At the DFT-HSE06 level, non-crystalline SiTaTiOxNy (Si:Ta:Ti = 71:19:10, O:N = 61:39) (remark: a learned potential made the glass) shows a calculated gap with tail states of 3.295 eV. According to DFT-r2SCAN, non-crystalline Al0.52Si0.26Ta0.15Ti0.07O1.815 (remark: a learned potential made the glass) has a calculated gap with tail states of 3.513 eV. According to DFT-HSE06, non-crystalline Al0.35Si0.25Mg0.22La0.18O1.515 (remark: a learned potential made the glass) has a calculated gap with tail states of 5.417 eV. According to DFT-HSE06, amorphous Sr39Si32Al29 oxide (remark: a learned potential made the glass) has a calculated gap with tail states of 5.211 eV. According to DFT-r2SCAN, non-crystalline Si0.78Al0.12Ti0.1O1.94 (remark: a learned potential made the glass) has a calculated gap with tail states of 3.552 eV. According to DFT-HSE06, amorphous Al55Si45 oxynitride with 28% N (remark: a learned potential made the glass) has a calculated gap with tail states of 4.477 eV. At the DFT-HSE06 level, non-crystalline AlSiOxNy (Al:Si = 62:38, O:N = 69:31) (remark: a learned potential made the glass) shows a calculated gap with tail states of 4.131 eV. At the DFT-HSE06 level, non-crystalline Si0.42Mg0.34Sc0.24O1.54 (remark: a learned potential made the glass) shows a calculated gap with tail states of 5.462 eV. At the DFT-HSE06 level, non-crystalline Si0.48Al0.43Sc0.09O1.74 (remark: a learned potential made the glass) shows a calculated gap with tail states of 5.843 eV. At the DFT-HSE06 level, non-crystalline Al0.53Sr0.3Si0.17O1.435 (remark: a learned potential made the glass) shows a calculated gap with tail states of 5.132 eV. According to DFT-HSE06, non-crystalline LaSiOxNy (La:Si = 54:46, O:N = 92:8) (remark: a learned potential made the glass) has a calculated gap with tail states of 4.896 eV. At the DFT-r2SCAN level, non-crystalline Si0.6La0.21Y0.19O1.8 (remark: a learned potential made the glass) shows a calculated gap with tail states of 4.521 eV.